- NaZn3GaSe5 (space group P212121): r²SCAN+rVV10 incompressibility 50 GPa
- LiMgPtGa (space group #164): r²SCAN+rVV10 enthalpy of formation -0.7 eV per atom
- Ti4NbSe8 (space group #164): r²SCAN total magnetic moment per atom 0.2 μB per atom
- RuPt4 (space group #129): r²SCAN volume 15 Å^3/atom
- Mg3HfBe2B26 (space group #2): HSE calculated min. direct gap 1.44 eV, calculated Eg (with SOC) 1.18 eV
- Ta3Ru8Sn5 (space group #123): r²SCAN total magnetic moment per atom 0.0 μB per atom
- AsTeS2 (space group #1): r²SCAN+rVV10 total magnetic moment per atom 0.0 μB per atom
- KCrP (space group #129): r²SCAN+rVV10 (remark: the magnetic order is undecided) total magnetic moment per atom 0.9 μB per atom
- LiCd2Zn2AlS6 (space group #122), point defect P(S): the study of a defect (r²SCAN+rVV10, along one configuration coordinate) defect Huang-Rhys factor S 11.3, room-temperature spectral width of the acceptor emission 0.35 eV
- ZrPdAu2 (space group Pmmn): r²SCAN enthalpy of formation -0.7 eV per atom
- Co20TaSe42 (space group #148): r²SCAN+rVV10 E_exfol 31.0 meV/Å^2, exfoliation energy E_exf (dispersion term omitted) 11.8 meV/Å^2
- MgUHf22O24N16 (space group #6): r²SCANh calculated E_gap 3.1 eV
- TiTa2Nb2Ni14Te (space group #119): r²SCAN density ρ 9.73 g/cm^3, energy above the convex hull of competing phases 35 meV/atom, E_coh per atom 5.37 eV per atom, density of states at the Fermi level 0.42 per eV per atom
- Ti3W3Re3Pd (space group #123), (110)-oriented surface: r²SCAN surface energy 3.0 J m⁻²
- Ca2RhCu3 (space group #166): r²SCAN volume 17 Å^3/atom
- Zr2TiTe2 (space group I4/mmm): r²SCAN+rVV10 enthalpy of formation -0.8 eV per atom
- Hf2NiAl3 (space group R-3m): r²SCAN maximum atomic magnetic moment μ_max 0.39 Bohr magnetons, saturation magnetization 0.00 T, Fermi-level spin polarization magnitude 0.00 %, ferromagnetic stabilization energy relative to the lowest competing magnetic order -12 meV per magnetic atom
- MgFe2O3 (space group #15): r²SCAN+U total magnetic moment per atom 0.0 μB per atom
- Gd3NTe3 (space group #62): r²SCAN enthalpy of formation -1.7 eV per atom
- Ta14W2Bi (space group #139), no spin: r²SCAN+rVV10 density ρ 16.92 g/cm^3, E_coh per atom 7.95 eV per atom, density of states at the Fermi level 0.911 per eV per atom
- PtW2N3 (space group P-6m2), (10-11) surface: r²SCAN surface energy 2.5 J m⁻²
- Ti8Pt8Ge4Si3Sb (space group #119): r²SCAN incompressibility 167 GPa
- Y5Ru3 (space group #123): r²SCAN volume 24 Å^3/atom
- CoSi4 (space group #123): r²SCAN incompressibility 153 GPa
- Rb2La4O4Te3 (space group #139): r²SCAN density ρ 5.79 g/cm^3, E_coh per atom 5.46 eV per atom
- TiReSi4 (space group #123), (102)-oriented surface: r²SCAN surface energy 1.9 J m⁻²
- Cd8Zn24OTe31 (space group R3m): r²SCAN calculated E_gap 0.9 eV
- Fe9O10 (space group P-1): r²SCAN+U+rVV10 modulus of rigidity 52 GPa, E 140 GPa
- Na7CuMo4O16 (space group #10): r²SCAN volume 13 Å^3/atom
- NaBiCu23As7S32 (space group #111): a learned potential, on a structure that the potential relaxed and DFT didn't MLIP-relaxed volume (no DFT relaxation) 18.51 Å^3/atom, energy of formation ΔEf from a machine-learned interatomic potential at the geometry optimized with that potential rather than DFT -0.300 eV per atom, ΔE_MLIP vs. competing phases (MLIP-relaxed, not DFT-relaxed) 25 meV/atom
- CoNi2Ge4 (space group #12): r²SCAN incompressibility 140 GPa
- ordered In0.25Al0.75Sb (space group #26): r²SCAN enthalpy of formation -0.2 eV per atom